| crystal | theory | remark | ideal work of separation [J/m2] |
|---|---|---|---|
| fcc Ni(111)/rhombohedral Ga2O3(0001) | r2SCAN+rVV10 | this method failed a lab check: work of separation | 1.43 |